First-principles data

A-site-ordered spinel CuInCr₄S₈
functional: r²SCAN
density of states effective mass for electrons: 1.1 m₀
effective DOS N_c (T = 300 K): 2.9e+19 cm^-3
energy of the next same-spin conduction band above the lowest conduction band: 0.20 eV
valence-band hole effective mass: 2.8 m₀
density-of-states mass m_d* for holes: 5.8 m₀
effective density of states in the valence band at room temperature: 3.5e+20 cm^-3

Ta-Ni-Pd compound Ta₂NiPd₉ [P4/mmm]
functional: r²SCAN
highest spin moment in any atom-centred sphere: 1.17 μB

Fe-Co-Ni compound Fe₅Co₂Ni₃ [C2/m]
functional: r²SCAN
saturation magnetization: 2.12 T
electron spin polarisation at ε_F: -55 %

Cs₂RbPbF₆ (cesium rubidium lead fluoride) [R3̄m]
functional: r²SCAN
NN Pb–F separation: 2.07 angstrom
NN Rb–F separation: 2.66 angstrom
NN Cs–F separation: 2.87 angstrom

SrLaPt2In4 [Amm2]
functional: r²SCAN
wavelength of the reflectance dip: 620 nm
R_min at the reflectivity dip: 51 %

CoGe₄ (cobalt germanide) [P3₁21]
functional: r²SCAN
average QTAIM atomic volume of Co: 12.3 Å^3
average QTAIM atomic volume of Ge: 17.1 Å^3

Ba-Ag-Sn compound BaAgSn₃ [I4mm]
functional: r²SCAN
barium 5d density of states at the Fermi energy per eV per barium atom: 0.16
silver 4d density of states at the Fermi energy per eV per silver atom: 0.037
tin 5s density of states at the Fermi energy per eV per tin atom: 0.045
tin 5p density of states at the Fermi energy per eV per tin atom: 0.27

SmH2I [R-3m]
functional: r2SCAN+rVV10
m_n* parallel to the (001) plane: 0.86 m₀
conduction-band effective mass along c: 1.6 m₀

CdSiAsP [Cc]
functional: r²SCAN
electron effective mass at 2° from the a axis: 0.30 m₀
electron effective mass along b: 0.31 m₀
electron effective mass at 2° from c*: 0.67 m₀

C2 Cr3 Ge2 Ti1 [P3m1]
functional: r²SCAN
imaginary part of the interband dielectric function at 0.5 eV: 47
imaginary part of the interband dielectric function at 0.75 eV: 33
imaginary part of the interband dielectric function at 1 eV: 33
imaginary part of the interband dielectric function at 1.25 eV: 27
imaginary part of the interband dielectric function at 1.5 eV: 24
imaginary part of the interband dielectric function at 2 eV: 20

CsCl-type NdMg
functional: r²SCAN
formation energy: -0.13 eV atom⁻¹

MgHfGa [P63/mmc]
functional: r²SCAN
Hf 5d orbital occupancy per atom: 3.3
band center ε_5d − E_F of occupied Hf states: -2.04 eV
Ga 4s orbital occupancy per atom: 1.3
band center ε_4s − E_F of occupied Ga states: -7.02 eV
Ga 4p orbital occupancy per atom: 3.0
band center ε_4p − E_F of occupied Ga states: -2.71 eV